Simulation summary

Compound & Symmetry & Case & Method & Remark & Result & observed \\
\hline
NbRh & P4/mmm & Ta substituting for Rh, 1 in 16 & PBEsol & doubtful & ΔE$_{sub}$ 1.37 eV & - \\
hexagonal vanadium diboride(10-11) & - & t$_{film}$ = 11.7 Å & PBEsol+DMFT & - & calculated VBM–CBM gap 0.00 eV & bulk VB2 (P6/mmm): band gap 0 eV (a metal, no gap) \\
In$_3$GaS$_4$Te$_2$ & No. 8 & neutral native S interstitial, 30-atom host supercell, chemical potentials taken from the elemental phases & PBEsol & - & ΔE$_f$ -0.06 eV & - \\
Ta$_2$PdSe$_6$ & No. 12 & Nb incorporated on the Ta sublattice, 1 out of 6 & SevenNet-0 (machine-learned potential) & doubtful: it includes the strain energy of another functional's geometry & ΔE$_{sub}$ 0.02 eV & - \\
Ti$_3$V$_2$C$_5$(010) & No. 12 & t$_{film}$ = 4.2 Å & v2-sregTM & - & density of states within about 0.2 eV of the Fermi energy 0.469 states/eV per atom & - \\
Cs2K2OsO4 & C2/m & - & HISS & - & largest atomic spin magnetic moment 1.046 μ_B & - \\
HfZr$_5$N$_5$(100) & No. 12 & t$_{film}$ = 14.5 Å & HSE06 & - & calculated VBM–CBM gap 0.00 eV & - \\
A15 Mo3Si & Pm-3n & Sb substituting for Si, 1 in 8 & r2SCAN & - & ΔE$_{sub}$ 1.91 eV & - \\
BSe (boron monoselenide) & - & neutral vacant B site in a sheet, 36-atom cell, B-rich growth conditions & PET-OMat-S+D3(BJ) (machine-learned potential) & - & ΔE$_f$ 1.70 eV & - \\
Ti$_3$Ge & No. 223 & Zn incorporated on the Ge sublattice, 1 out of 8 & HSE06 & - & ΔE$_{sub}$ 1.30 eV & - \\
Ga4Al3As7 & P1 & Ge substituting for Ga (site 2 of 2), 1 in 8 & rev-vdW-DF2 & doubtful: it includes the strain energy of another functional's geometry & ΔE$_{sub}$ 1.28 eV & - \\
BaSrTiSnO$_6$ & No. 216 & - & rigid-ion Morse (force field) & doubtful: the cell and its end members may not have kept one structure & mixing energy relative to Ba$_2$TiSnO$_6$ and Sr$_2$TiSnO$_6$ in the Fm-3m structure 4.221 meV per atom & - \\
RbVN2 & Fd-3m & As substituting for N, 1 in 16 & HSE06 & - & calculated widest DOS gap near the Fermi level E$_F$ 0.818 eV; calculated energy gap between occupied and unoccupied states 0.818 eV & - \\
Au$_2$AgIn$_2$(010) & No. 59 & t$_{film}$ = 9.3 Å & r2SCAN & doubtful & vacuum work function 4.32 eV & - \\
HgPH$_3$ & No. 11 & freestanding sheet, 2L & rVV10 & - & ionisation energy 5.51 eV & - \\
MnCo$_2$Ga$_4$ & No. 123 & neutral vacant Co site (12-fold site), 28-atom supercell & r2SCAN & doubtful: the cells may be in different spin or electronic states, so their differences needn't come from the stated change & spin polarisation near the Fermi level 0.46 %; cell spin magnetic moment 0.476 μ_B & - \\